Calculated properties

CO release from F(H3SiO)2Si-OCF by MP2 (Psi4, basis: jun-cc-pV(Q+d)Z) => energy of reaction -2.563 eV
reaction of (H3C)3Si-OH with one HF molecule by CCSD(T) (Psi4, basis: def2-TZVPD) => energy of reaction -0.492 eV
the reaction of HF with F2Si in an F-capped Si3O3 ring by CCSD(T) (PySCF, basis: def2-TZVPD, threshold: 0.0001) => energy of reaction -0.525 eV